| formula | system | theory | remark | result |
|---|---|---|---|---|
| B-decorated Mo(110)–bcc Ta(110) coincidence interface | most stable site, one solute atom per 0.63 nm², matched at 9:8 surface cells, rotated by 19.5°, Ta strained by 1.1% and 1.1% | r²SCAN | an idealized interface, with no sites tried inside the Ta; an atom of the conductor has entered the other material | r_min(B–Mo) measured from the solute 2.40 Å; r_min(B–Ta) measured from the solute 2.42 Å; B solute charge from Bader analysis -1.24 e; V_Vor(B solute) 13.5 Å³ |
| boron at the coincidence-lattice interface of molybdenum (110) with the nitrogen-terminated (0001) face of WC-type TaN | most favorable segregation site, 1 solute per 1.05 nm², supercell with 15:14 surface cells, rotation angle 0.4°, in-plane strains in TaN of 1.4% and -0.7% | r²SCAN | an idealized interface, with no sites tried inside the TaN | r_min(B–Mo) measured from the solute 2.09 Å; B solute charge from Bader analysis -1.17 e; V_Vor(B solute) 9.6 Å³ |
| B in the Mo Σ17 (530)[001] symmetric tilt GB (bcc) | lowest-energy site, one solute atom per 0.87 nm² | r²SCAN | - | r_min(B–Mo) measured from the solute 2.19 Å; B solute charge from Bader analysis -1.07 e; V_Vor(B solute) 11.0 Å³ |
| B at the coincidence interface of Mo(110) with N-terminated wurtzite AlN(000-1) | most stable site, one solute atom per 0.84 nm², matched at 6:5 surface cells, rotated by 19.5°, AlN strained by 1.4% and -0.6% | r²SCAN | an idealized interface, with no sites tried inside the AlN | r_min(B–Mo) measured from the solute 2.17 Å; B solute charge from Bader analysis -0.89 e; V_Vor(B solute) 11.9 Å³ |